First-principles data

r2SCAN+rVV10, with faces that a learned potential relaxed and DFT didn't run on CsCuS3Sn (P222_1, No. 17) finished: E_f (5 nm NP, from slabs relaxed by MLIP, not DFT) = -0.672 eV/atom
r2SCAN+rVV10, with faces that a learned potential relaxed and DFT didn't run on CsAsS6 (Pmn21) finished: E_f (5 nm NP, from slabs relaxed by MLIP, not DFT) = -0.349 eV/atom
r2SCAN, with faces that a learned potential relaxed and DFT didn't run on Ba2ZnS3 (Pnma) finished: E_f (5 nm NP, from slabs relaxed by MLIP, not DFT) = -1.825 eV/atom
PBEsol, with faces that a learned potential relaxed and DFT didn't run on AlBiO6PbTi (P4_2/m, No. 84) finished: E_f (5 nm NP, from slabs relaxed by MLIP, not DFT) = -2.172 eV/atom
r2SCAN, with faces that a learned potential relaxed and DFT didn't run on Ba3O4Zn (I-43d, No. 220) finished: E_f (5 nm NP, from slabs relaxed by MLIP, not DFT) = -2.323 eV/atom
r2SCAN, with faces that a learned potential relaxed and DFT didn't run on LaNd2O4 (R-3m) finished: E_f (5 nm NP, from slabs relaxed by MLIP, not DFT) = -3.248 eV/atom
r2SCAN+rVV10, with faces that a learned potential relaxed and DFT didn't run on In9Se8 (P-6m2, No. 187) finished: E_f (5 nm NP, from slabs relaxed by MLIP, not DFT) = -0.464 eV/atom
r2SCAN+rVV10, with faces that a learned potential relaxed and DFT didn't run on AsGe6Sn (P-3m1, No. 164) finished: E_f (5 nm NP, from slabs relaxed by MLIP, not DFT) = 0.142 eV/atom
r2SCAN, with faces that a learned potential relaxed and DFT didn't run on NiO3Sr (Pnma, No. 62) finished: E_f (5 nm NP, from slabs relaxed by MLIP, not DFT) = -1.840 eV/atom
r2SCAN, with faces that a learned potential relaxed and DFT didn't run on CuF3 (Fd-3m, No. 227) finished: E_f (5 nm NP, from slabs relaxed by MLIP, not DFT) = -1.565 eV/atom
r2SCAN+rVV10, with faces that a learned potential relaxed and DFT didn't run on AgCuO4SnZn (I-4, No. 82), face: (0 0 1) finished: E_f (5 nm NP, from slabs relaxed by MLIP, not DFT) = -0.954 eV/atom
r2SCAN, with faces that a learned potential relaxed and DFT didn't run on Mg3Nb6O11 (P-3m1, No. 164) finished: E_f (5 nm NP, from slabs relaxed by MLIP, not DFT) = -2.498 eV/atom
r2SCAN, with faces that a learned potential relaxed and DFT didn't run on Heusler AlCu2Zr (Fm-3m, No. 225), face: (1 0 0) finished: E_f (5 nm NP, from slabs relaxed by MLIP, not DFT) = -0.153 eV/atom
r2SCAN, with faces that a learned potential relaxed and DFT didn't run on AlZn (P-6m2, No. 187), face: (0 0 1) finished: E_f (5 nm NP, from slabs relaxed by MLIP, not DFT) = 0.195 eV/atom
r2SCAN+rVV10, with faces that a learned potential relaxed and DFT didn't run on SbSe5W3 (Cm, No. 8) finished: E_f (5 nm NP, from slabs relaxed by MLIP, not DFT) = -0.267 eV/atom
r2SCAN+rVV10, with faces that a learned potential relaxed and DFT didn't run on FGaLa (R-3m, No. 166) finished: E_f (5 nm NP, from slabs relaxed by MLIP, not DFT) = -2.253 eV/atom
r2SCAN, with faces that a learned potential relaxed and DFT didn't run on Zr2CoSb2 (F-43m) finished: E_f (5 nm NP, from slabs relaxed by MLIP, not DFT) = -0.401 eV/atom
r2SCAN+rVV10, with faces that a learned potential relaxed and DFT didn't run on Cu2HS6Ta3 (P6_3/mcm, No. 193), face: (0 0 1) finished: E_f (5 nm NP, from slabs relaxed by MLIP, not DFT) = -0.786 eV/atom
r2SCAN, with faces that a learned potential relaxed and DFT didn't run on BFe4Sb2 (I4/mcm, No. 140) finished: E_f (5 nm NP, from slabs relaxed by MLIP, not DFT) = 0.150 eV/atom
r2SCAN+rVV10, with faces that a learned potential relaxed and DFT didn't run on Hg17Te2 (Pm, No. 6), face: (0 0 1) finished: E_f (5 nm NP, from slabs relaxed by MLIP, not DFT) = 0.091 eV/atom
r2SCAN, with faces that a learned potential relaxed and DFT didn't run on B4Mn4Na (P4_2/n, No. 86) finished: E_f (5 nm NP, from slabs relaxed by MLIP, not DFT) = 0.057 eV/atom
r2SCAN+rVV10, with faces that a learned potential relaxed and DFT didn't run on As7Ca2Li6Rh6 (P-6, No. 174), face: (0 0 1) finished: E_f (5 nm NP, from slabs relaxed by MLIP, not DFT) = -0.606 eV/atom
r2SCAN+rVV10, with faces that a learned potential relaxed and DFT didn't run on wurtzite InP (P6_3mc, No. 186) finished: E_f (5 nm NP, from slabs relaxed by MLIP, not DFT) = -0.165 eV/atom
r2SCAN+rVV10, with faces that a learned potential relaxed and DFT didn't run on Bi2O4Zn (P2_1/c, No. 14) finished: E_f (5 nm NP, from slabs relaxed by MLIP, not DFT) = -1.327 eV/atom